3C-silicon carbide, Ru on the C site (Ru_C), neutral, 1e20 defects/cm³ / PBEsol (partly with r²SCAN force constants) + T-matrix and Boltzmann transport (remark: the same calculation in r2SCAN missed its lab check; may not be converged in the phonon mesh; from a small supercell, whose images affect the defect strongly) / lattice thermal conductivity at 200 K: 231 W/(m K) / lattice thermal conductivity at 400 K: 150 W/(m K) / lattice thermal conductivity at 600 K: 112 W/(m K)
α-aluminum oxide (R-3c, no. 167), Y on the Al site (Y_Al), neutral, 1e20 defects/cm³, averaged over directions / r²SCAN + T-matrix and Boltzmann transport (remark: this method missed its lab check) / lattice thermal conductivity at 200 K: 45.2 W/(m K) / lattice thermal conductivity at 400 K: 21.1 W/(m K) / lattice thermal conductivity at 600 K: 14.5 W/(m K)